Calculated properties

An In atom (neighbours O at 2.05, 2.09, 2.13 and 2.29 Å; nearest metal Zn at 3.07 Å; 3.71 Å from the defect) with the most spin in its sphere at an O vacancy holding one H (charge 0; as H on metal; the missing O was bonded to 1 In, 1 Ga and 1 Zn; nearest metals Zn at 1.9 Å, In at 2.3 Å, Ga at 3.2 Å, In at 3.7 Å and In at 3.8 Å) in amorphous InGaZnO4 of low density (5.24 g/cm³) was studied in r2SCAN (remark: not checked against measurements; a learned potential made the glass; it may ionize in a larger cell; this method's Ga and In couplings were 30 to 70% too small in two measured radicals; the isotropic part lacks core polarization; this form is never the stable one in HSE06), where its isotropic ¹¹⁵In hyperfine coupling equals 2943 MHz, its principal ¹¹⁵In hyperfine value (smallest in size) equals 2917 MHz, its principal ¹¹⁵In hyperfine value (middle in size) equals 2920 MHz and its principal ¹¹⁵In hyperfine value (largest in size) equals 2991 MHz.